Randomly placed Pt atoms on Al sites in Pt2Al3 (space group P-3m1) (6.0 per 100 lattice sites, or 10% of the Al sites) was studied in DFT-PBEsol, where its shortest Pt–Pt distance equals 2.59 Å, its smallest separation between any platinum atom and its nearest aluminum neighbour equals 2.42 Å and its shortest Al–Al distance equals 2.74 Å.